Computed values

formula, space group, case, method, lowest optical phonon frequency at Γ (imaginary shown as negative) [cm^-1]
rhombohedral Na2KP, No. 160, -, PBEsol, 77.80
tetragonal Ti2SiC, No. 123, +1% [100] uniaxial strain, LDA, 55.01